Calculated properties

Compound	Symmetry	Functional	Result
Y₂Ti(AsF₆)₄F₆	No. 2	r²SCAN	calculated band gap 4.90 eV
Lu₃HfCo₇Ga	No. 160	r²SCAN	shear modulus 47 GPa; Young's modulus 126 GPa